crystal & symmetry & case & theory & remark & result \\
\hline
amorphous Ga-Zn-O with Ga:Zn = 2:1 & - & O atom (bonded to 3 Ga at 1.81 to 1.90 Å), defect-free, quenched sample 1 & HSE06 on r2SCAN geometries & such values missed their lab check; a learned potential made the glass & quadrupole coupling C_Q of ¹⁷O 6.17 MHz \\
4H-carborundum & P6$_{3}$mc & point defect B$_{i}$, 4H polytype, charge +3, no free-carrier scattering, 1e20 defects/cm³, averaged over directions & HSE06 (partly with r2SCAN force constants) + T-matrix and Boltzmann transport & the same calculation in r2SCAN missed its lab check on dopants that give free carriers; the defect's scattering is probably a little low; from a small supercell, whose images affect the defect strongly & lattice thermal conductivity at 300 K (free paths limited by boundaries to 20 nm) 25.5 W/(m K); lattice thermal conductivity at 300 K (free paths limited by boundaries to 100 nm) 61.8 W/(m K); lattice thermal conductivity at 300 K (free paths limited by boundaries to 1000 nm) 155 W/(m K) \\
bare Si(100), with buckled dimers (p(2×2)) & - & band of the rock of CH3 bonded to Si (the highest in wavenumber of 3 such; 3 modes per cell) at the reacting site after the step SiMe3Cl → SiMe3* + Cl*, 1.2 nm² cell & r2SCAN+rVV10 & the product may have lower forms & harmonic wavenumber of the band's lowest mode 843 cm-1; harmonic wavenumber of the band's highest mode 859 cm-1 \\
amorphous Al2O3 with 7.2 OH per nm² & - & reaction O-H* + B2H6 → O-B2H5* + H2, 1.11 nm² cell, gas at 10 Pa & transition-state theory on r2SCAN+rVV10 & not checked against measurements; one patch of a glass that a learned potential made; other bonds change too; the slab has a lower form & Arrhenius activation energy of desorption of the gaseous product (250 °C) 0.03 eV; log10 of the prefactor of desorption of the gaseous product in s⁻¹ (250 °C) 13.1; log10 of the rate constant of desorption of the gaseous product in s⁻¹ (250 °C) 12.9 \\
clean (111) facet of Cu & - & reaction Hf(NMe2)4 → Hf(NMe2)3* + NMe2* (Hf(NMe2)4 = tetrakis(dimethylamido)hafnium) at a full inhibitor layer of 1-hexyne (bound by BuCCH → C6H9* + ½ H2; 6.1 per nm²), 1.48 nm² cell, gas at 10 Pa & transition-state theory on rev-vdW-DF2//r2SCAN+rVV10 & not checked against measurements; a surface atom is drawn up, over an unknown barrier; from a constrained structure, not a true saddle; its electronic state is in doubt; the final products' energy is unknown; with estimated vibrations & log10 of the net rate per site in s⁻¹, ignoring competing reactions (150 °C) -49.6; log10 of the net rate per site in s⁻¹, ignoring competing reactions (250 °C) -41.2; log10 of the net rate per site in s⁻¹, ignoring competing reactions (350 °C) -35.4 \\
Cl atom loss from gaseous SiHClI$_{2}$ to form SiHI$_{2}$ & - & - & PBE0-D3(BJ)//ωB97X-D3(BJ) & not checked against measurements & bond dissociation energy at 0 K 4.36 eV \\
HF adsorption complex on an amorphous SiO$_{2}$ surface carrying Si-CH$_{3}$ groups (4.1 groups/nm²) & - & coverage 0.69 per nm², intact & r2SCAN+rVV10 & not checked against measurements; one small patch, and a learned potential made the glass & adsorption energy (negative if bound) -0.48 eV \\
borophosphosilicate glass with three B and two P to 14 Si (modelled as Si28B6P4O75) & - & reaction Si-O + H2O → Si-OH + H-O of one molecule with one Si-O bond, at one 1.65 Å bond picked for a low product, with the attacked Si bonded to 4 O, and the leaving O to 1 P and 1 Si at an angle of 137° to the bond & rev-vdW-DF2 on r2SCAN+rVV10 geometries & not checked against measurements; the glass is a bond-switching model & energy of the molecule beside the bond before it reacts (relative to the free gas and the empty glass) 0.12 eV \\
atomic Br adsorbed on Si0.5Ge0.5(100)-(2×1), with one H on each dimer atom & - & coverage 0.82 per nm² & HSE06-D3//r2SCAN+rVV10 & not checked against measurements; one random arrangement of the alloy; a bond of the surface opens & adsorption energy (negative if bound) -1.74 eV; adsorption energy (against half a free Br2 molecule) -0.59 eV \\
amorphous In-Ga-Zn oxide (In:Ga:Zn = 4:1:1) & - & O atom (bonded to 3 In and 1 Zn; 2.64 Å from the defect) at interstitial H (charge -1; as H on metal; nearest metals In at 1.9 Å, In at 2.2 Å, In at 2.5 Å, In at 2.6 Å and Zn at 3.2 Å) & LAK on r2SCAN geometries & such values missed their lab check; a learned potential made the glass; usually not the lowest form at this charge; includes a lasting rearrangement of the glass & quadrupole coupling C_Q of ¹⁷O 3.03 MHz \\
benzaldehyde adsorbed on bare RuO2(110) & - & coverage 0.85 per nm², intact & vdW-DF2 & the same calculation in r2SCAN+rVV10 missed its lab check & adsorption energy (negative if bound) -1.52 eV \\
amorphous InGaZnO4 (cooled at 3 K/ps) & - & In atom (bonded to 5 O; to 6 O without the defect; 2.48 Å from the defect) at an O vacancy holding two H (charge 0; as two H on metals; the missing O was bonded to 2 In and 1 Ga; nearest metals Ga at 1.9 Å, In at 2.0 Å, In at 2.5 Å, Zn at 3.1 Å and Ga at 3.4 Å) & DFT (r2SCAN) & not checked against measurements; a learned potential made the glass; with the core hole its sign may differ & initial-state In 1s binding-energy shift (relative to its element's mean in the defect-free film) 0.26 eV; initial-state In 1s binding-energy shift (relative to the same atom without the defect) 0.27 eV \\
Ga$_{2}$O$_{3}$ in the amorphous phase & - & O atom (bonded to 3 Ga at 1.85 to 2.01 Å) (the higher in coupling of 2 such), defect-free, quenched sample 2 & HSE06 on r2SCAN geometries & such values missed their lab check; a learned potential made the glass & quadrupole coupling C_Q of ¹⁷O 4.99 MHz \\
H⁺ fragment ion production via e⁻ + CHF$_{3}$ → CF$_{3}$ + H⁺ + 2e⁻ in the gas phase & - & - & r2SCAN-D4//ωB97X-D3(BJ) & - & thermochemical threshold energy at 0 K 17.87 eV \\
bare Cu(111) as against amorphous Ta$_{2}$O$_{5}$ with 4.7 × 10¹⁴ OH/cm² & - & initial uptake of HfCl4 after the inhibitor butylphosphonic acid (100 Pa; a layer with a one-molecule gap in each cell wherever it stays), precursor at 10 Pa & transition-state theory on r2SCAN+rVV10 (no better than guessing on published processes) & this method missed its lab check on sticking probabilities; first steps on ideal surfaces, not a film's selectivity; one patch of a glass that a learned potential made; the slab has a lower form; this approach missed its lab check on selectivity; uptake on Cu(111) is rough; uptake on Ta2O5 is rough & log10 of the uptake rate on Cu(111) over that on Ta2O5 (150 °C) -9.8; log10 of the uptake rate on Cu(111) over that on Ta2O5 (250 °C) -8.8; log10 of the uptake rate on Cu(111) over that on Ta2O5 (350 °C) -8.1 \\
Mg2Ir5GaB2 & P4/mbm & r2SCAN structure & DFT-PBEsol & - & mean Fermi velocity 6.86 ×10⁵ m/s \\